Computed values

Calculations on interstitial Pt in α-Al2O3 (R-3c) (in its lowest form at each charge) with hybrid DFT (HSE06) (remark: the supercell may bias an open shell's anisotropy; not checked against measurements) yield a ΔE_f (q = +1, E_F = E_VBM) at a hydrostatic volume change ΔV/V_0 = -1.5% of 519 meV, a ΔE_f (q = +1, E_F = E_VBM) at a hydrostatic volume change ΔV/V_0 = +1.5% of -507 meV, a change in defect formation energy at -2% biaxial strain in the (001) plane for charge state +1, with the Fermi level at the VBM of 979 meV, a change in defect formation energy at +2% biaxial strain in the (001) plane for charge state +1, with the Fermi level at the VBM of -789 meV, a change in defect formation energy at -1% strain under uniaxial stress along [100] for charge state +1, most favorable orientation, Fermi level at the VBM of 154 meV and a change in defect formation energy at +1% strain under uniaxial stress along [100] for charge state +1, most favorable orientation, Fermi level at the VBM of -150 meV. With hybrid DFT (HSE06), we obtain for interstitial oxygen next to interstitial oxygen in InGaZnO4 (P2/m) (cation-ordered cell, minimum-energy defect configuration for every charge state) (remark: the pair may not be bound; not checked against measurements) a ΔE_f (q = 0) at a hydrostatic volume change ΔV/V_0 = -1.5% of 311 meV, a ΔE_f (q = 0) at a hydrostatic volume change ΔV/V_0 = +1.5% of -305 meV, a strain-induced shift in formation energy under -2% in-plane biaxial strain on (001), charge state q = 0 of 602 meV, a strain-induced shift in formation energy under +2% in-plane biaxial strain on (001), charge state q = 0 of -543 meV, a change in defect formation energy at -1% strain under uniaxial stress along [100], charge state 0 of 58 meV and a change in defect formation energy at +1% strain under uniaxial stress along [100], charge state 0 of -59 meV. Calculations on an oxygen vacancy next to hydrogen at an interstitial site in bixbyite In2O3 (Ia-3) (lowest-energy structure taken separately for each charge) with hybrid DFT (HSE06) (remark: the pair may not be bound; not checked against measurements) yield a ΔE_f (q = +3, E_F = E_VBM) at a hydrostatic volume change ΔV/V_0 = -1.5% of 147 meV, a ΔE_f (q = +3, E_F = E_VBM) at a hydrostatic volume change ΔV/V_0 = +1.5% of -149 meV, a formation energy relative to the unstrained crystal at -2% biaxial strain in the (001) plane, most stable orientation, defect charge +3, Fermi energy at the valence band edge of 230 meV, a formation energy relative to the unstrained crystal at +2% biaxial strain in the (001) plane, most stable orientation, defect charge +3, Fermi energy at the valence band edge of -164 meV, a change in defect formation energy at -1% strain under uniaxial stress along [110] for charge state +3, most favorable orientation, Fermi level at the VBM of 24 meV and a change in defect formation energy at +1% strain under uniaxial stress along [110] for charge state +3, most favorable orientation, Fermi level at the VBM of -58 meV. Calculations on a fluorine-for-oxygen substitution next to a phosphorus-for-silicon substitution in α-quartz SiO2 (lowest-energy structure taken separately for each charge) with hybrid DFT (HSE06) (remark: not checked against measurements) yield a ΔE_f (q = 0) at a hydrostatic volume change ΔV/V_0 = -1.5% of 54 meV, a ΔE_f (q = 0) at a hydrostatic volume change ΔV/V_0 = +1.5% of -46 meV, a strain-induced shift in formation energy under -2% in-plane biaxial strain on (001), charge state q = 0 of 164 meV, a strain-induced shift in formation energy under +2% in-plane biaxial strain on (001), charge state q = 0 of -119 meV, a strain-induced shift in formation energy for the lowest-energy defect orientation, uniaxial stress along [100], -1% strain, q = 0 of 21 meV and a strain-induced shift in formation energy for the lowest-energy defect orientation, uniaxial stress along [100], +1% strain, q = 0 of -51 meV. With hybrid DFT (HSE06), we obtain for a zinc-for-silicon substitution in 4H-SiC (P63mc) (lowest-energy structure taken separately for each charge) (remark: the spin is unsure; not checked against measurements) a ΔE_f (q = 0) at a hydrostatic volume change ΔV/V_0 = -1.5% of 111 meV, a ΔE_f (q = 0) at a hydrostatic volume change ΔV/V_0 = +1.5% of -111 meV, a strain-induced shift in formation energy under -2% in-plane biaxial strain on (001), charge state q = 0 of 98 meV, a strain-induced shift in formation energy under +2% in-plane biaxial strain on (001), charge state q = 0 of -160 meV, a strain-induced shift in formation energy for the lowest-energy defect orientation, uniaxial stress along [100], -1% strain, q = 0 of 19 meV and a strain-induced shift in formation energy for the lowest-energy defect orientation, uniaxial stress along [100], +1% strain, q = 0 of -32 meV. Calculations on F on O's site next to Si on Zr's site in monoclinic ZrO2 (P21/c) (in its lowest form at each charge) with hybrid DFT (HSE06) (remark: not checked against measurements) yield a ΔE_f (q = +1, E_F = E_VBM) at a hydrostatic volume change ΔV/V_0 = -1.5% of -56 meV, a ΔE_f (q = +1, E_F = E_VBM) at a hydrostatic volume change ΔV/V_0 = +1.5% of 34 meV, a change in defect formation energy at -2% biaxial strain in the (001) plane for charge state +1, with the Fermi level at the VBM of -544 meV, a change in defect formation energy at +2% biaxial strain in the (001) plane for charge state +1, with the Fermi level at the VBM of 271 meV, a formation energy relative to the unstrained crystal at -1% strain under [100] uniaxial stress, charge +1, Fermi energy at the valence band edge of -64 meV and a formation energy relative to the unstrained crystal at +1% strain under [100] uniaxial stress, charge +1, Fermi energy at the valence band edge of 64 meV. Calculations on rhenium on a lattice site in fcc Ir (Fm-3m) with DFT-PBEsol (remark: this method missed its lab check) yield a ΔE_f at a hydrostatic volume change ΔV/V_0 = -1.5% of 12 meV, a ΔE_f at a hydrostatic volume change ΔV/V_0 = +1.5% of -11 meV, a strain-induced change in formation energy, (111) biaxial strain of -2% of 28 meV, a strain-induced change in formation energy, (111) biaxial strain of +2% of -20 meV, a change in defect formation energy at -1% strain under uniaxial stress along [100] of 3 meV and a change in defect formation energy at +1% strain under uniaxial stress along [100] of -3 meV. Calculations on tantalum on a lattice site in bcc W with DFT-PBEsol (remark: this method missed its lab check) yield a ΔE_f at a hydrostatic volume change ΔV/V_0 = -1.5% of 47 meV, a ΔE_f at a hydrostatic volume change ΔV/V_0 = +1.5% of -47 meV, a strain-induced change in formation energy, (110) biaxial strain of -2% of 72 meV, a strain-induced change in formation energy, (110) biaxial strain of +2% of -75 meV, a change in defect formation energy at -1% strain under uniaxial stress along [100] of 15 meV and a change in defect formation energy at +1% strain under uniaxial stress along [100] of -13 meV. Calculations on Au on Ga's site in wurtzite GaN (P63mc) (in its lowest form at each charge) with hybrid DFT (HSE06) (remark: a doubtful electronic state; not checked against measurements) yield a ΔE_f (q = -1, E_F = E_VBM) at a hydrostatic volume change ΔV/V_0 = -1.5% of 161 meV, a ΔE_f (q = -1, E_F = E_VBM) at a hydrostatic volume change ΔV/V_0 = +1.5% of -158 meV, a change in defect formation energy at +2% biaxial strain in the (001) plane for charge state -1, with the Fermi level at the VBM of -501 meV, a change in defect formation energy at -1% strain under uniaxial stress along [100] for charge state -1, most favorable orientation, Fermi level at the VBM of 13 meV and a change in defect formation energy at +1% strain under uniaxial stress along [100] for charge state -1, most favorable orientation, Fermi level at the VBM of -117 meV. With DFT-PBEsol, we obtain for a silicon-for-copper substitution in θ-CuAl2 (I4/mcm) (remark: not checked against measurements) a ΔE_f at a hydrostatic volume change ΔV/V_0 = -1.5% of 44 meV, a ΔE_f at a hydrostatic volume change ΔV/V_0 = +1.5% of -42 meV, a strain-induced change in formation energy, (001) biaxial strain of -2% of 76 meV, a strain-induced change in formation energy, (001) biaxial strain of +2% of -9 meV, a change in defect formation energy at -1% strain under uniaxial stress along [100] of 8 meV and a change in defect formation energy at +1% strain under uniaxial stress along [100] of 2 meV. With hybrid DFT (HSE06), we obtain for Cr on Si's site in beta-Si3N4 (P63/m) (in its lowest form at each charge) (remark: the supercell may bias an open shell's anisotropy; not checked against measurements) a ΔE_f (q = 0) at a hydrostatic volume change ΔV/V_0 = -1.5% of 110 meV, a ΔE_f (q = 0) at a hydrostatic volume change ΔV/V_0 = +1.5% of -109 meV, a strain-induced shift in formation energy under -2% in-plane biaxial strain on (001), charge state q = 0 of 150 meV, a strain-induced shift in formation energy under +2% in-plane biaxial strain on (001), charge state q = 0 of -198 meV, a strain-induced shift in formation energy for the lowest-energy defect orientation, uniaxial stress along [100], -1% strain, q = 0 of 8 meV and a strain-induced shift in formation energy for the lowest-energy defect orientation, uniaxial stress along [100], +1% strain, q = 0 of -50 meV. With hybrid DFT (HSE06), we obtain for nickel on a lattice site in diamond cubic Si (Fd-3m) (lowest-energy structure taken separately for each charge) (remark: the spin is unsure) a ΔE_f (q = 0) at a hydrostatic volume change ΔV/V_0 = -1.5% of -81 meV, a ΔE_f (q = 0) at a hydrostatic volume change ΔV/V_0 = +1.5% of 73 meV, a formation energy relative to the unstrained crystal at -2% biaxial strain in the (001) plane, most stable orientation, defect charge 0 of -523 meV, a formation energy relative to the unstrained crystal at +2% biaxial strain in the (001) plane, most stable orientation, defect charge 0 of -58 meV, a strain-induced shift in formation energy for the lowest-energy defect orientation, uniaxial stress along [110], -1% strain, q = 0 of -114 meV and a strain-induced shift in formation energy for the lowest-energy defect orientation, uniaxial stress along [110], +1% strain, q = 0 of -63 meV. With hybrid DFT (HSE06), we obtain for a germanium-for-aluminum substitution next to an oxygen-for-nitrogen substitution in w-AlN (lowest-energy structure taken separately for each charge) (remark: not checked against measurements) a ΔE_f (q = 0) at a hydrostatic volume change ΔV/V_0 = -1.5% of 109 meV, a ΔE_f (q = 0) at a hydrostatic volume change ΔV/V_0 = +1.5% of -109 meV, a strain-induced shift in formation energy under -2% in-plane biaxial strain on (001), charge state q = 0 of 189 meV, a strain-induced shift in formation energy under +2% in-plane biaxial strain on (001), charge state q = 0 of -277 meV, a strain-induced shift in formation energy for the lowest-energy defect orientation, uniaxial stress along [100], -1% strain, q = 0 of -19 meV and a strain-induced shift in formation energy for the lowest-energy defect orientation, uniaxial stress along [100], +1% strain, q = 0 of -75 meV. With DFT-PBEsol, we obtain for silicon on a lattice site in alpha-Ti (P63/mmc) (remark: this method missed its lab check) a ΔE_f at a hydrostatic volume change ΔV/V_0 = -1.5% of -74 meV, a ΔE_f at a hydrostatic volume change ΔV/V_0 = +1.5% of 72 meV, a strain-induced change in formation energy, (001) biaxial strain of -2% of -126 meV, a strain-induced change in formation energy, (001) biaxial strain of +2% of 85 meV, a change in defect formation energy at -1% strain under uniaxial stress along [100] of -16 meV and a change in defect formation energy at +1% strain under uniaxial stress along [100] of 16 meV. With hybrid DFT (HSE06), we obtain for a silicon-for-gallium substitution next to hydrogen at an interstitial site in CuAu-I ordered InGaAs2 (P-4m2) (ordered alloy, lowest-energy configuration for each charge state) (remark: not checked against measurements) a ΔE_f (q = 0) at a hydrostatic volume change ΔV/V_0 = -1.5% of -8 meV, a ΔE_f (q = 0) at a hydrostatic volume change ΔV/V_0 = +1.5% of 4 meV, a strain-induced shift in formation energy under -2% in-plane biaxial strain on (001), charge state q = 0 of -7 meV, a strain-induced shift in formation energy under +2% in-plane biaxial strain on (001), charge state q = 0 of -4 meV, a change in defect formation energy at -1% strain under uniaxial stress along [100] of the tetragonal cell for charge state 0, most favorable orientation of -4 meV and a change in defect formation energy at +1% strain under uniaxial stress along [100] of the tetragonal cell for charge state 0, most favorable orientation of -6 meV. With hybrid DFT (HSE06), we obtain for a hafnium vacancy in HfZrO4 (Pc) (ordered alloy, lowest-energy configuration for each charge state) (remark: not checked against measurements) a ΔE_f (q = -2, E_F = E_VBM) at a hydrostatic volume change ΔV/V_0 = -1.5% of 103 meV, a ΔE_f (q = -2, E_F = E_VBM) at a hydrostatic volume change ΔV/V_0 = +1.5% of -115 meV, a change in defect formation energy at -2% biaxial strain in the (001) plane for charge state -2, with the Fermi level at the VBM of -143 meV, a change in defect formation energy at +2% biaxial strain in the (001) plane for charge state -2, with the Fermi level at the VBM of -28 meV, a formation energy relative to the unstrained crystal at -1% strain under [100] uniaxial stress, charge -2, Fermi energy at the valence band edge of -93 meV and a formation energy relative to the unstrained crystal at +1% strain under [100] uniaxial stress, charge -2, Fermi energy at the valence band edge of 77 meV. With hybrid DFT (HSE06), we obtain for a nitrogen-for-oxygen substitution next to lithium at an interstitial site in monoclinic HfO2 (P21/c) (lowest-energy structure taken separately for each charge) (remark: not checked against measurements) a ΔE_f (q = 0) at a hydrostatic volume change ΔV/V_0 = -1.5% of 83 meV, a ΔE_f (q = 0) at a hydrostatic volume change ΔV/V_0 = +1.5% of -77 meV, a strain-induced shift in formation energy under -2% in-plane biaxial strain on (001), charge state q = 0 of 164 meV, a strain-induced shift in formation energy under +2% in-plane biaxial strain on (001), charge state q = 0 of -144 meV, a change in defect formation energy at -1% strain under uniaxial stress along [100], charge state 0 of 54 meV and a change in defect formation energy at +1% strain under uniaxial stress along [100], charge state 0 of -52 meV. With hybrid DFT (HSE06), we obtain for a phosphorus-for-silicon substitution next to hydrogen at an interstitial site in zircon-type HfSiO4 (lowest-energy structure taken separately for each charge) (remark: not checked against measurements) a ΔE_f (q = 0) at a hydrostatic volume change ΔV/V_0 = -1.5% of -1 meV, a ΔE_f (q = 0) at a hydrostatic volume change ΔV/V_0 = +1.5% of -3 meV, a strain-induced shift in formation energy under -2% in-plane biaxial strain on (001), charge state q = 0 of -46 meV, a strain-induced shift in formation energy under +2% in-plane biaxial strain on (001), charge state q = 0 of 8 meV, a strain-induced shift in formation energy for the lowest-energy defect orientation, uniaxial stress along [100], -1% strain, q = 0 of -20 meV and a strain-induced shift in formation energy for the lowest-energy defect orientation, uniaxial stress along [100], +1% strain, q = 0 of -4 meV. With hybrid DFT (HSE06), we obtain for a carbon-for-oxygen substitution next to an oxygen vacancy in monoclinic Ga2O3 (lowest-energy structure taken separately for each charge) (remark: not checked against measurements) a ΔE_f (q = 0) at a hydrostatic volume change ΔV/V_0 = -1.5% of 171 meV, a ΔE_f (q = 0) at a hydrostatic volume change ΔV/V_0 = +1.5% of -181 meV, a strain-induced shift in formation energy under -2% in-plane biaxial strain on (001), charge state q = 0 of 289 meV, a strain-induced shift in formation energy under +2% in-plane biaxial strain on (001), charge state q = 0 of -401 meV, a change in defect formation energy at -1% strain under uniaxial stress along [100], charge state 0 of 68 meV and a change in defect formation energy at +1% strain under uniaxial stress along [100], charge state 0 of -80 meV. Calculations on a fluorine-for-oxygen substitution next to a nitrogen-for-oxygen substitution in cubic Y2O3 (Ia-3) (lowest-energy structure taken separately for each charge) with hybrid DFT (HSE06) (remark: not checked against measurements) yield a ΔE_f (q = 0) at a hydrostatic volume change ΔV/V_0 = -1.5% of 55 meV, a ΔE_f (q = 0) at a hydrostatic volume change ΔV/V_0 = +1.5% of -56 meV, a formation energy relative to the unstrained crystal at -2% biaxial strain in the (001) plane, most stable orientation, defect charge 0 of 62 meV, a formation energy relative to the unstrained crystal at +2% biaxial strain in the (001) plane, most stable orientation, defect charge 0 of -86 meV, a strain-induced shift in formation energy for the lowest-energy defect orientation, uniaxial stress along [110], -1% strain, q = 0 of -1 meV and a strain-induced shift in formation energy for the lowest-energy defect orientation, uniaxial stress along [110], +1% strain, q = 0 of -31 meV. Calculations on a vacancy of Zr in ZrSiO4 (I41/amd) (in its lowest form at each charge) with hybrid DFT (HSE06) (remark: a doubtful state; not checked against measurements) yield a ΔE_f (q = -4, E_F = E_VBM) at a hydrostatic volume change ΔV/V_0 = -1.5% of 283 meV, a ΔE_f (q = -4, E_F = E_VBM) at a hydrostatic volume change ΔV/V_0 = +1.5% of -328 meV, a change in defect formation energy at -2% biaxial strain in the (001) plane for charge state -4, with the Fermi level at the VBM of 238 meV, a change in defect formation energy at +2% biaxial strain in the (001) plane for charge state -4, with the Fermi level at the VBM of -513 meV, a change in defect formation energy at -1% strain under uniaxial stress along [100] for charge state -4, most favorable orientation, Fermi level at the VBM of 71 meV and a change in defect formation energy at +1% strain under uniaxial stress along [100] for charge state -4, most favorable orientation, Fermi level at the VBM of -108 meV. With hybrid DFT (HSE06), we obtain for a silicon-for-lanthanum substitution next to an oxygen vacancy in hexagonal La2O3 (P-3m1) (lowest-energy structure taken separately for each charge) (remark: not checked against measurements) a ΔE_f (q = +3, E_F = E_VBM) at a hydrostatic volume change ΔV/V_0 = -1.5% of 9 meV, a ΔE_f (q = +3, E_F = E_VBM) at a hydrostatic volume change ΔV/V_0 = +1.5% of -39 meV, a change in defect formation energy at -2% biaxial strain in the (001) plane for charge state +3, with the Fermi level at the VBM of -446 meV, a change in defect formation energy at -1% strain under uniaxial stress along [100] for charge state +3, most favorable orientation, Fermi level at the VBM of 19 meV and a change in defect formation energy at +1% strain under uniaxial stress along [100] for charge state +3, most favorable orientation, Fermi level at the VBM of 4 meV. Calculations on a scandium-for-ruthenium substitution in B2 RuAl with DFT-PBEsol (remark: not checked against measurements) yield a ΔE_f at a hydrostatic volume change ΔV/V_0 = -1.5% of 171 meV, a ΔE_f at a hydrostatic volume change ΔV/V_0 = +1.5% of -170 meV, a strain-induced change in formation energy, (001) biaxial strain of -2% of 219 meV, a strain-induced change in formation energy, (001) biaxial strain of +2% of -254 meV, a change in defect formation energy at -1% strain under uniaxial stress along [100] of 38 meV and a change in defect formation energy at +1% strain under uniaxial stress along [100] of -43 meV. Calculations on hafnium on a lattice site in fcc Au with DFT-PBEsol (remark: this method missed its lab check) yield a ΔE_f at a hydrostatic volume change ΔV/V_0 = -1.5% of 48 meV, a ΔE_f at a hydrostatic volume change ΔV/V_0 = +1.5% of -46 meV, a strain-induced change in formation energy, (111) biaxial strain of -2% of -7 meV, a strain-induced change in formation energy, (111) biaxial strain of +2% of -74 meV, a change in defect formation energy at -1% strain under uniaxial stress along [100] of -2 meV and a change in defect formation energy at +1% strain under uniaxial stress along [100] of -7 meV.